First-principles data

crystal; system; theory; remark; result
a-SiO₂ (4.1 OH/nm²); cell's unreacted O-H bonds (4, held in place) around the step O-H* + Si2Cl6 → O-Si(SiCl3)Cl2* + HCl (SiCl3 = trichlorosilyl), slab model with a cell area of 1.5 nm²; PBEsol Born charges; "not checked against measurements; one small patch, and a learned potential made the glass; rough, from few k-points"; integrated molar absorption coefficient summed over their IR stretching bands (before the step, field normal to the surface) 34 km/mol
aqueous cleavage of the Ti-O bond of Ti(OH)3-OSi(OH)3 (a cluster model of a silicate of Ti) by acid hydrolysis with H3O⁺; hydrolytic pathway, 1 M etchant, 3 added explicit waters; B3LYP-D4/C-PCM; "this method missed its lab check; the metal has fewer neighbors than in many solids, so may react far more easily than its film; the metal may hold too few waters; ωB97M-V's barriers on metals are below measured ones; forms with a further bridge, which can be much lower, were left out"; Gibbs free energy at 25 °C of the upper point relative to the lower point (points taken from the ωB97M-V barrier) 35.8 kJ mol⁻¹
fluorinated α-phase Al₂O₃(0001) with 15.3 F per square nanometre; reaction Al* + 3 F* + CH3CN(g) → Al vacancy + AlF3(CH3CN)(g) at a top Al atom (originally bonded to 3 O and 3 F), in-plane supercell area: 1.37 nm2; RPBE//r2SCAN+rVV10; not checked against measurements; energy change of the overall reaction per etched atom 1.31 eV
amorphous InGaZnO4 of low density (5.24 g/cm³); "O atom (bonded to 3 In; 3.54 Å from the defect) at an O vacancy holding one H (charge +1; as H on metal; the missing O was bonded to 1 In and 2 Zn; nearest metals Zn at 1.8 Å, In at 2.2 Å, Zn at 2.9 Å, Ga at 3.1 Å and Ga at 3.2 Å)"; r2SCAN; "such values missed their lab check; a learned potential made the glass"; "C_Q(¹⁷O) 4.84 MHz; electric field gradient asymmetry parameter 0.60"
CF(ads) on a-HfO₂, OH site density 6.7 /nm²; non-dissociative adsorption, θ = 0.84 nm⁻²; r2SCAN+rVV10; "one small patch, and a learned potential made the glass; at best metastable, as a reacted form is lower in r2SCAN+rVV10; a bond of the surface opens"; "length of the shortest adsorbate-to-surface C-Hf bond 2.32 Å; length of the shortest adsorbate-to-surface C-O bond 1.33 Å; shortest O-H···F hydrogen bond length, from surface H to acceptor F 1.95 Å; largest-magnitude change in C-F bond length on adsorption (signed) 0.121 Å"
hydrogen interstitial defect in amorphous In-Ga-Zn oxide of metal composition In:Ga:Zn = 1:3:2; mean over 4 sites with 1 In + 1 Ga + 1 Zn around the hydroxyl's O, Fermi level at the conduction band minimum, against ½H2; HSE06; "a learned potential made the glass; not checked against measurements"; E_f (q = +1) -0.15 eV
gas-phase dissociative ionization e⁻ + Hf(MeCp)2(OMe) → Hf(MeCp)(OMe) + MeCp⁺ + 2 e⁻; -; B2GP-PLYP-D3(BJ)//ωB97X-D3(BJ); "not checked against measurements; a ground state's spin is unsure"; thermochemical reaction threshold ΔE(0 K) 12.44 eV
clean (110) facet of rutile-structured TiO₂; reaction Ti(CF3COO)3* + CF3COOH(g) → Ti(CF3COO)4* + H* (on O) at a top Ti atom (originally bonded to 5 O), in-plane supercell area: 1.15 nm2; HSE06-D3(BJ)//r2SCAN+rVV10; "not checked against measurements; a state may be metastable; crowded by its periodic images; sensitive to the slab's thickness"; ΔE_rxn for the ligand-uptake step -0.90 eV
Nb–Ag pair (neutral atoms, isolated); most stable electronic state found, E = 0 for the dissociated atoms; scalar-relativistic Hartree-Fock; not checked against measurements; "pair potential V(r) at r = 1.3 Å 56.14 eV; pair potential V(r) at r = 1.4 Å 37.76 eV; pair potential V(r) at r = 1.5 Å 25.89 eV; pair potential V(r) at r = 1.6 Å 18.05 eV; pair potential V(r) at r = 1.8 Å 8.878 eV; pair potential V(r) at r = 2 Å 4.271 eV"
polar orthorhombic (space group No. 29) Hf₀.₅Zr₀.₅O₂ co-substituted with Gd (6.25% of cation sites) and Sc (6.25% of cation sites) plus compensating O-site vacancies (3.12% of O sites); fully relaxed, single Hf₁₄Zr₁₄Gd₂Sc₂O₆₂ SQS; HSE06; "not checked against measurements; the polar phase is strongly distorted; 4f levels left out"; calculated Eg (counting any defect levels) 5.5 eV
gaseous Ni(dmamp)2; dmamp: 1-dimethylamino-2-methyl-2-propoxo; PBE0-D3(BJ); a ground state's spin is unsure; "permanent dipole moment 0.21 D; energy of the highest occupied molecular orbital -5.30 eV; calculated frontier orbital energy gap 5.03 eV; zero point energy 1057.6 kJ mol⁻¹; S°_298 588 J/(mol K); harmonic frequency of the strongest IR band 3017 1/cm"
MoOCl₂ adsorbed on the Si-terminated (112) surface of tetragonal MoSi₂; -; r2SCAN+rVV10//rev-vdW-DF2; "the same calculation in rev-vdW-DF2 missed its lab check; some starts fell apart, so it may be short-lived"; "adsorbate binding energy (negative = attractive) -4.32 eV; energy of formation from Mo(s), HCl(g), H₂O(g) and H₂(g) -3.35 eV"
aqueous cleavage of the In-O bond of In(OH)2(H2O)-OZn(OH)(H2O)2 (a cluster model of an oxide of In, Ga, Zn or Sn, such as IGZO or ITO) by HCl; with 3 extra waters treated explicitly, 1 mol L⁻¹ preassembled etchant, metal first coordinates the incoming group; PBE0-D3(BJ)/SMD//B3LYP-D4; "this method missed its lab check; includes the metal's uptake of water; the metal may hold too few waters; forms with a further bridge, which can be much lower, were left out"; "Gibbs free energy of the reactant complex relative to the separated reactants at 25 °C -58.6 kJ mol⁻¹; free energy of the In–Cl bond-forming transition state TS1 relative to the isolated reactants at 25 °C -48.4 kJ mol⁻¹; free-energy difference at 25 °C (first intermediate, with the bond intact and a non-water entering group attached to the metal, minus separated reactants) -75.0 kJ mol⁻¹; Gibbs free energy of the second transition state (H transfer) relative to the separated reactants at 25 °C -56.2 kJ mol⁻¹; Gibbs free energy of the second intermediate (bond intact, new non-water ligand on the metal) relative to the separated reactants at 25 °C -53.5 kJ mol⁻¹; G(TS3, In-O breaking) − ΣG(isolated reactants) at 25 °C -49.8 kJ mol⁻¹"
W(110) with 0.9×10¹⁴ F/cm² on its terrace; etch step *WF4 + *F → WF5(g) (the W is an adatom, and takes F from the terrace), in-plane supercell area: 1.13 nm2; r2SCAN+rVV10; not checked against measurements; "ΔE_rxn (to adsorbed products) 0.68 eV; E(adsorbed product, lowest form found) − E(reactant state) 0.60 eV"
cyclo[C(CCH₂)CHCH(O)CHCHCH]* + O* → cyclo[C(CCH)CHCH(O)CHCHCH]* + OH* on Mo(111); -; optB88-vdW//rev-vdW-DF2; not checked against measurements; ΔE_rxn (species adsorbed separately) 0.46 eV
TS2 structure for aqueous-phase Si–N scission of Si(NH₂)₃-NHBH₂ (a molecular model of SiBN) by the HF₂⁻ anion; "3 further explicit waters, etchant at 1 mol/L, associative path; at this point: H transfer"; B3LYP-D4/C-PCM; -; "Si-N bond distance (bond to the leaving group) 1.861 Å; imaginary frequency (absolute value) 410 1/cm"